Simulation summary

Q: What does rev-vdW-DF2 give for SiF3CH3 on the Co/Si-terminated (110) surface of CoSi2?
A: The C-H bond length within the adsorbate is 1.10 Å, the C-Si bond length within the adsorbate is 1.83 Å and the longest Si-F bond length within the adsorbate is 1.60 Å.

Q: What does r2SCAN with HSE06 band edges give for hafnium-site copper in HfZrO4 (Cmmm) (remark: not converged with the cell's size; less sure for a partly filled d or f shell; the host's gap may be too narrow; this method missed its lab check)?
A: The transition level above valence band (0/-1) is 0.60 eV and the transition level below conduction band (0/-1) is 4.70 eV.

Q: What does ωB97M-V/SMD//B3LYP-D4 with 12 explicit outer waters plus a DLPNO-CCSD(T) correction found without them give for [RhCl2(H2O)4]+ + Cl- = [RhCl3(H2O)3] + H2O (aqueous) (remark: the same calculation in ωB97M-V/SMD missed its lab check; the method's mean absolute error on like measurements is 2.3 log units)?
A: The log10 of the binding constant at 25 °C is 3.1.

Q: What does r2SCAN+rVV10 give for a shorted capacitor of polar (Pca21) Hf0.5Zr0.5O2 (001) between O-ended RuO2(100) electrodes (8 cation planes thick, ordered alloy, rutile RuO2 strained to fit the film, abrupt single-domain model, polarization counted from cubic fluorite, with 1/2 O removed and 1/2 F added for each outermost cation at its top interface, polarized away from the top interface) (remark: not checked against measurements)?
A: The out-of-plane polarization in the film's middle as a share of the bulk's is 76 %.

Task: estimate the ωB97M-V/C-PCM//B3LYP-D4 result for the aqueous cleavage of the In-N bond of InCl2(H2O)-NHIn(OH)2(H2O) (a cluster model of InN) by H3PO4 (3 further explicit waters, etchant at 1 mol/L, a path on which the metal first binds the new group) (remark: this method missed its lab check; the change with temperature is unreliable; the metal has fewer neighbors than in many solids, so may react far more easily than its film; the metal may hold too few waters; ωB97M-V's barriers on metals are below measured ones; forms with a further bridge, which can be much lower, were left out).
Answer: log10 of the Eyring rate per bond in s⁻¹ (80 °C, 1 mol/L of etchant) 2.9 and log10 of the Eyring rate per bond in s⁻¹ (160 °C, 1 mol/L of etchant) 4.8

Task: estimate the r2SCAN+rVV10 with HSE06 band edges result for antimony-site hydrogen in Al4Sb3As (P-43m) (an ordered alloy) (remark: spin-orbit coupling matters here, and is left out).
Answer: transition level above valence band (+2/0) 0.31 eV and transition level below conduction band (+2/0) 1.11 eV

Task: estimate the r2SCAN+rVV10 result for SiH2Cl2 adsorbed on the clean α-Al2O3(1-102) surface (coverage 0.82 per nm², intact).
Answer: shortest bond from adsorbate Cl to surface Al 2.31 Å, shortest bond from adsorbate Si to surface O 1.68 Å, largest change in Si-Cl bond length on adsorption 0.337 Å and largest change in Si-H bond length on adsorption -0.011 Å

Q: What does r2SCAN give for the 12 non-hydroxyl O atoms (those within 4 Å of the defect) at interstitial H (charge -1; as a hydroxyl; nearest metals Zn at 2.3 Å, Zn at 2.4 Å, Zn at 2.5 Å, Zn at 2.5 Å and Zn at 2.5 Å) in amorphous In-Zn-O with In:Zn = 1:3 (remark: not checked against measurements; a learned potential made the glass; it may ionize in a larger cell; metals trap two of the electrons, and in HSE06 such forms are almost never as stable as charge +1; without the cell's charged background, about 0.2 eV higher per unit of positive charge)?
A: The mean initial-state O 1s binding-energy shift (relative to the same atoms without the defect) is 0.08 eV.

Task: estimate the harmonic transition-state theory on rev-vdW-DF2 result for the reaction SiH3N(CH3)2* → N(CH3)2* + SiH3* on Ni/Si-terminated NiSi(111) precovered with 0.6 iPr-dad per nm² (1.54 nm² cell, iPr-dad: 1,4-diisopropyl-1,4-diazabutadiene) (remark: this method missed its lab check on clean surfaces' barriers; an adsorbed state may be short-lived; may be too fast, as any rise to the separated fragments isn't counted).
Answer: log10 of the forward rate constant in s⁻¹ (200 °C) 12.8, log10 of the forward rate constant in s⁻¹ (300 °C) 12.8 and log10 of the forward rate constant in s⁻¹ (400 °C) 12.8

Q: What does r2SCAN+rVV10 on rescaled rev-vdW-DF2 geometries give for WSi2(112) (tetragonal, Si termination) with Sc on one top-plane Si site (remark: the same calculation in rev-vdW-DF2 missed its lab check on pure metals)?
A: The substitution energy (Sc taken from solid Sc, Si returned to solid Si) is -1.21 eV and the segregation energy (from the like site 4.4 Å deep, negative if this site is favored) is -2.29 eV.

Task: estimate the HISS result for Cl interstitial in 2:1:2 (In:Ga:Zn) amorphous In-Ga-Zn oxide (mean over sites) (remark: a learned potential made the glass; not checked against measurements; a lower hop is often missed; one hop doesn't show how mobile it is).
Answer: lowest single-hop barrier (charge -1, Cl moves to another place) 1.42 eV

Task: estimate the r2SCAN result for oxygen-site carbon adjacent to oxygen-site carbon in o-HfO2 (Pca21) (charge -1, at a 4-fold site of O, C1 symmetry, local vibrational mode: the highest of 2, mainly a stretch of C-C) (remark: its lab check passed, but had no case like this).
Answer: isotope shift of the harmonic wavenumber (¹³C in place of ¹²C at both of the defect's C) -41.2 cm-1

Q: What does LAK with a full core hole on r2SCAN geometries give for an O atom (neighbours Ga at 1.85 Å (which has 4 O), Zn at 1.89 Å (4 O), In at 2.05 Å (5 O); 3.82 Å from the defect) at an O vacancy (charge +2; the missing O was bonded to 1 In and 2 Ga; nearest metals Ga at 1.7 Å, Ga at 2.1 Å, In at 2.8 Å, Zn at 3.0 Å and Ga at 3.4 Å) in amorphous phase of In-Ga-Zn-O with 1:4:1 cation stoichiometry (remark: such values missed their lab check; a learned potential made the glass)?
A: The shift of the onset of the O K-edge absorption (relative to the same atom without the defect) is -0.90 eV and the shift of the centroid of the O K-edge absorption (relative to the same atom without the defect) is 0.05 eV.

Task: estimate the G0W0@ωB97X-D3(BJ)//ωB97X-D3(BJ) result for gaseous Au(PF3) (name: (trifluorophosphine)gold) (remark: not checked against measurements).
Answer: binding energy of occupied level 13 (counted from the highest, with levels of like energy grouped) 20.1 eV, binding energy of occupied level 14 (counted from the highest, with levels of like energy grouped) 23.3 eV, binding energy of occupied level 15 (counted from the highest, with levels of like energy grouped) 39.0 eV and binding energy of occupied level 16 (counted from the highest, with levels of like energy grouped) 40.5 eV

Task: estimate the CCSD(T)//ωB97X-D3(BJ) result for the ligand redistribution TaH(CH3)2Cl2(g) + BH3(g) → TaH2(CH3)Cl2(g) + BH2CH3(g) (remark: not checked against measurements; its basis overbinds saddles with such heavy atoms, so the barrier is probably too low).
Answer: transition-state enthalpy at 298 K (relative to the separated reactants, singlet path, step 2 of 2) -111.7 kJ/mol

Task: estimate the HSE06 result for polar orthorhombic (Pca21) ZrO2 with Mg on 6.25% of the cation sites and W on 6.25% of the cation sites (stress-free, one quasi-random Zr28Mg2W2O64 cell) (remark: not checked against measurements).
Answer: mean optical permittivity 4.69

Q: What does LC-ωPBE give for a Si dangling bond bonded to two Si atoms and one Ge atom near the interface of a HfO2/SiO2 gate stack on strained Si0.75Ge0.25(001), Si0.75Ge0.25 at the in-plane lattice constant of Si (0.4 Å into the Si0.75Ge0.25 from interface 1, the upper (001) face of Si0.75Ge0.25 against SiO2, total charge 0, reaction: Si• + HCl → Si-Cl + H) (remark: one path at one site in one model; an end point may not be fully relaxed; not checked against measurements)?
A: The reaction energy from separated reactants to separated products is 0.39 eV.

Q: What does HSE06 give for indium-site tantalum in InAlP2 (P-4m2) (remark: spin-orbit coupling matters here, and is left out; less sure for a partly filled d or f shell)?
A: The transition level above valence band (+2/+1) is 0.43 eV, the transition level below conduction band (+2/+1) is 1.84 eV, the transition level above valence band (+1/0) is 1.17 eV and the transition level below conduction band (+1/0) is 1.09 eV.

Q: What does HSE06-D3(BJ)//r2SCAN+rVV10 with a CCSD(T) cluster correction give for the etch step (*O)SiF3 + Cl(g) → *O• + SiClF3(g) (Cl• breaking the last Si-O back bond, from the Si side; once the site has reacted with 2 HF) on amorphous SiO2 film surface carrying 4.1 fluorine atoms per nm² (at a site where one Si atom starts bonded to F at 1.56, F at 1.57, F at 1.57, O at 1.60 Å, 1.45 nm² cell) (remark: this method missed its lab check on barriers; one patch of a glass that a learned potential made; one site of one small amorphous model; semilocal DFT tends to lower or remove radicals' barriers; the surface is metastable, as it has a lower form)?
A: The activation barrier (from the adsorbed state) is 1.93 eV, the reverse barrier (from the adsorbed products) is 0.45 eV and the overall barrier (largest rise from any state to a later one, desorption included) is 2.00 eV.

Q: What does HISS give for gallium-site aluminum adjacent to an oxygen self-interstitial in InGaZnO4 (P2/m) (with its cations ordered, net spin 1 μB at charge +1 and 0 μB at charge 0) (remark: such values missed their lab check)?
A: The emission width at 0 K (electron capture at charge +1) is 0.61 eV.

Q: What does harmonic transition-state theory on RPBE//rev-vdW-DF2 give for the reaction CH3OH* → CH2OH* + H* on Mo(321) precovered with 2.4 (Cp) per nm² (1.67 nm² cell) (remark: the layer has a lower arrangement that the search missed; the reactant is unbound in this method, so this means little)?
A: The log10 of the forward rate constant in s⁻¹ (200 °C) is 1.6, the log10 of the forward rate constant in s⁻¹ (300 °C) is 3.4 and the log10 of the forward rate constant in s⁻¹ (400 °C) is 4.7.

Task: estimate the r2SCAN result for an In atom (bonded to 5 O and 1 H; to 5 O without the defect; 1.92 Å from the defect) at interstitial H (charge -1; as H on metal; nearest metals Zn at 1.7 Å, In at 1.9 Å, Zn at 2.9 Å, Zn at 3.3 Å and Zn at 3.4 Å) in amorphous In-Zn-O with In:Zn = 1:1 (remark: such values missed their lab check, which had only other elements; a learned potential made the glass; usually not the lowest form at this charge; includes a lasting rearrangement of the glass).
Answer: quadrupole coupling C_Q of ¹¹⁵In 253 MHz and field-gradient asymmetry η 0.38

Q: What does rev-vdW-DF2 give for an ordered monolayer of the carboxylic acid C19H38O2 (R-COOH → RCOO* + ½ H2, R = octadecyl) on adsorbate-free Co(0001) surface (3.81 molecules per nm², 1 per cell) (remark: this kind of calculation missed its lab check; such tilts were far too large)?
A: The tilt of the tails from the surface normal is 47 degrees.

Task: estimate the HSE06 result for oxygen vacancy with 2 incorporated fluorine atoms near the interface of monoclinic HfO2(001) on amorphous SiO2 (6.2 Å into the amorphous SiO2 from interface 1) (remark: one site in one model; includes a wider rearrangement of the stack; not checked against measurements).
Answer: passivation reaction energy (negative if exothermic) exchanging atoms with F2 molecules (Fermi level at mid-gap of monoclinic HfO2) -6.89 eV and passivation reaction energy (negative if exothermic) from 2 HF, releasing H2 (Fermi level at mid-gap of monoclinic HfO2) -1.08 eV